r2SCAN+D4 gives a neutral indium-on-antimony antisite (In_{Sb}) (next to 1 Al and 3 Ga) in AlGa₄In₂Sb₇ (space group Imm2, #44) (28-atom cell, from the pure elements) (remark: doubtful: it includes the strain energy of another functional's geometry) a defect formation enthalpy ΔH_f of 1.65 eV. r2SCAN gives a neutral Al-on-Cu antisite in HfZrPd2Cu2Al2 (space group P-4m2) (32-atom cell, from the pure elements) a defect formation enthalpy ΔH_f of -0.05 eV. r2SCAN gives a neutral Al-on-V antisite in V2AlN (space group P63/mmc) (32-atom cell, from the pure elements) a defect formation enthalpy ΔH_f of 1.24 eV. HSE06 gives a neutral gold-on-copper antisite (Au_{Cu}) in CuAu₆Pd (space group P4/mmm, #123) (32-atom cell, from the pure elements) (remark: doubtful: it includes the strain energy of another functional's geometry) a defect formation enthalpy ΔH_f of 0.25 eV. r2SCAN gives a neutral P vacancy in CsZn4P2As (space group P4/mmm) (32-atom cell, from the pure elements) (remark: doubtful) a defect formation enthalpy ΔH_f of 2.42 eV. r2SCAN+D3(BJ) predicts that a neutral palladium vacancy (V_{Pd}) (next to 7 Ag, 1 Mg and 4 Pd) in Ag₅Pd₆Mg (space group C2/m, #12) (36-atom cell, from the pure elements) has a defect formation enthalpy ΔH_f of 1.32 eV. r2SCAN+D3(BJ) gives a neutral tellurium interstitial (Teᵢ) in iron germanium telluride (Fe₃GeTe₂) (space group P6₃/mmc, #194) (36-atom cell, from the pure elements) a defect formation enthalpy ΔH_f of 1.68 eV. r2SCAN+D3(BJ)-ATM gives a neutral gallium-on-selenium antisite (Ga_{Se}) in GaCu₂BaSe₄ (space group I4̄2m, #121) (32-atom cell, from the pure elements) a defect formation enthalpy ΔH_f of 1.95 eV. HSE06 predicts that a neutral lanthanum vacancy (V_{La}) in La₄Ge₃ (space group I4̄3d, #220) (28-atom cell, Ge-rich) (remark: doubtful: it includes the strain energy of another functional's geometry) has a defect formation enthalpy ΔH_f of 2.36 eV. revTPSS predicts that a neutral S vacancy (next to 1 Pb and 5 Sn) in PbSn4S5 (space group I4) (30-atom cell, from the pure elements) (remark: doubtful: it includes the strain energy of another functional's geometry) has a defect formation enthalpy ΔH_f of 2.00 eV. SevenNet-0 (machine-learned potential) gives a neutral phosphorus vacancy (V_{P}) in Co₂LaBP (space group I4mm, #107) (25-atom cell, from the pure elements) a defect formation enthalpy ΔH_f of 3.58 eV. PBEsol gives a neutral Sn-on-Au antisite (12-fold site) in Au7GaSn2Sb2 (space group I4/mmm) (24-atom cell, from the pure elements) a defect formation enthalpy ΔH_f of 0.75 eV. HSE06 gives a neutral gallium-on-scandium antisite (Ga_{Sc}) in Ga₂Ni₂ScLa (space group P3̄m1, #164) (24-atom cell, from the pure elements) (remark: doubtful: it includes the strain energy of another functional's geometry) a defect formation enthalpy ΔH_f of 0.76 eV. OFR2 predicts that a neutral tungsten vacancy (V_{W}) in WBe₁₂ (space group I4/mmm, #139) (52-atom cell, Be-rich) (remark: doubtful: it includes the strain energy of another functional's geometry) has a defect formation enthalpy ΔH_f of 1.57 eV. r2SCAN+rVV10 gives a neutral barium vacancy (V_{Ba}) in ThBaK₂S₄ (space group P2/m, #10) (32-atom cell, from the pure elements) a defect formation enthalpy ΔH_f of 8.16 eV. SCAN+rVV10 gives a neutral magnesium vacancy (V_{Mg}) (next to 1 In, 7 Mg and 5 Zn) in InZnMg₃ (space group C2/m, #12) (30-atom cell, from the pure elements) (remark: doubtful: it includes the strain energy of another functional's geometry) a defect formation enthalpy ΔH_f of 0.80 eV. r2SCAN-L gives a neutral scandium-on-zinc antisite (Sc_{Zn}) in Al₂ZnPdSc₄ (space group R3̄m, #166) (32-atom cell, from the pure elements) (remark: doubtful: it includes the strain energy of another functional's geometry) a defect formation enthalpy ΔH_f of 1.13 eV. HSE06 predicts that a neutral hafnium vacancy (V_{Hf}) in Al₃CrHf₃Ge₂ (space group P31m, #157) (27-atom cell, from the pure elements) (remark: doubtful: it includes the strain energy of another functional's geometry) has a defect formation enthalpy ΔH_f of 0.69 eV. PBEsol predicts that a neutral antimony interstitial (Sbᵢ) in AlIr₂Ta₂Sb (space group Fdd2, #43) (24-atom cell, from the pure elements) has a defect formation enthalpy ΔH_f of 3.08 eV. r2SCAN gives a neutral Ta-on-Fe antisite in TaFe2Ni9 (space group P4/mmm) (48-atom cell, from the pure elements) a defect formation enthalpy ΔH_f of -0.47 eV. OFR2 predicts that a neutral tin-on-copper antisite (Sn_{Cu}) in SnCuPd₂ (space group P4/mmm, #123) (32-atom cell, from the pure elements) (remark: doubtful: it includes the strain energy of another functional's geometry) has a defect formation enthalpy ΔH_f of 0.73 eV. MACE-MPA-0 (machine-learned potential) gives a neutral platinum vacancy (V_{Pt}) (10-fold site) in NiPt₂HfSi₄ (space group Pm, #6) (32-atom cell, from the pure elements) a defect formation enthalpy ΔH_f of 1.27 eV. SevenNet-l3i5+D3(BJ) (machine-learned potential) gives a neutral interstitial carbon atom (Cᵢ) in potassium niobium oxide (KNbO₃) (space group Amm2, #38) (30-atom cell, from the pure elements) a defect formation enthalpy ΔH_f of 4.72 eV. PBEsol predicts that a neutral P vacancy in SrCaZnPAs (space group Cmc21) (30-atom cell, from the pure elements) has a defect formation enthalpy ΔH_f of 3.29 eV.